DFT results

r²SCAN gives β-Fe2PO5 [No. 141] ([110] axis strained uniaxially by +0.5%) a mean transverse strain of -0.173 %.